First-principles data

compound, space group, system, theory, remark, result
4H-silicon carbide, -, "Ni at an interstitial site, 4H polytype, charge +2, spin 1, about C3v symmetry, nucleus: Si with 4 C at 1.85 to 1.94 Å and 1 Ni at 2.56 Å, 2.56 Å from the atom with the most spin, mean of 3 alike", r2SCAN on HSE06 geometries, -, Voronoi spin population of the atom 0.004 electrons
diamond cubic Si, Fd-3m, "Al on Si's site next to Al on Si's site, charge -1, spin 1/2, about D3d symmetry, nucleus: Si with 4 Si at 2.35 to 2.36 Å, 5.86 Å from the atom with the most spin, mean of 6 alike", HSE, -, Voronoi spin population of the atom 0.011 electrons; local s-channel spin population (PAW-sphere projection) 0.001 electrons; net p-electron spin within the atom's projector augmented-wave sphere 0.004 electrons
monoclinic hafnium oxide, "P2₁/c, no. 14", "Fe at an interstitial site, charge -1, spin 1/2, about C1 symmetry, nucleus: Hf with 7 O at 2.08 to 2.28 Å and 1 Fe at 2.74 Å, 2.74 Å from the atom with the most spin", PBEsol on HSE06 geometries, -, Voronoi spin population of the atom -0.043 electrons
zincblende Si₀.₅Ge₀.₅, -, "Ge vacancy neighboring a Si vacancy, an ordered alloy, charge -2, spin 1, about Cs symmetry, nucleus: Ge with 3 Si at 2.41 to 2.44 Å, 3.41 Å from the atom with the most spin", PBEsol on HSE06 geometries, not a gapped ground state in this method, Voronoi spin population of the atom 0.183 electrons
sinoite (disilicon dinitride oxide), -, "Al-on-Si substitution, charge 0, spin 1/2, about C1 symmetry, nucleus: Si with 1 O at 1.61 Å and 3 N at 1.71 to 1.76 Å, 1.76 Å from the atom with the most spin, mean of 2 alike", DD-PBE0 on HSE06 geometries, -, Voronoi spin population of the atom -0.003 electrons
InGaZnO4, P2/m, "Se on O's site, Ga and Zn ordered in rows, charge +1, spin 1/2, on the O site with 2 Ga and 2 Zn at a mean 2.03 Å, about Cs symmetry, nucleus: Se with 2 Ga at 2.33 Å and 2 Zn at 2.35 to 2.51 Å, part of the defect and with the most spin", r2SCAN on HSE06 geometries, this charge is never the stable one, Voronoi spin population of the atom 0.493 electrons
alpha-quartz silica, -, "As-on-Si substitution neighboring F at an interstitial site, charge +1, spin 1/2, about C1 symmetry, nucleus: Si with 4 O at 1.59 to 1.65 Å, 2.88 Å from the atom with the most spin", r2SCAN on HSE06 geometries, -, Voronoi spin population of the atom 0.000 electrons
rutile TiO2, P42/mnm, "interstitial H next to interstitial H, charge +1, spin 1/2, about C1 symmetry, nucleus: Ti with 6 O at 1.87 to 2.03 Å, 2.87 Å from the atom with the most spin", r2SCAN on HSE06 geometries, this charge is never the stable one, Voronoi spin population of the atom 0.108 electrons
monoclinic zirconia, "P2₁/c, no. 14", "As-on-O substitution, charge +2, spin 1/2, on the O site with 3 Zr at a mean 2.09 Å, about C1 symmetry, nucleus: O with 3 Zr at 2.10 to 2.23 Å and 1 As at 2.28 Å, 2.28 Å from the atom with the most spin", r2SCAN on HSE06 geometries, this charge is never the stable one, Voronoi spin population of the atom 0.059 electrons
β-Si3N4, P63/m, "P on Si's site next to a vacancy of N, charge -1, spin 1/2, on the N site with 3 Si at a mean 1.74 Å, about C1 symmetry, nucleus: Si with 4 N at 1.71 to 1.74 Å, 3.03 Å from the atom with the most spin", DD-PBE0 on HSE06 geometries, this charge is never the stable one, Voronoi spin population of the atom 0.011 electrons
aluminum nitride, -, "Al-on-N antisite defect, charge +1, spin 3/2, about C3v symmetry, nucleus: Al with 4 N at 1.87 to 1.90 Å, 4.91 Å from the atom with the most spin, mean of 6 alike", HSE, -, Voronoi spin population of the atom 0.007 electrons; local s-channel spin population (PAW-sphere projection) 0.002 electrons; net p-electron spin within the atom's projector augmented-wave sphere 0.003 electrons; d-projected spin magnetization within the atom's PAW sphere 0.001 electrons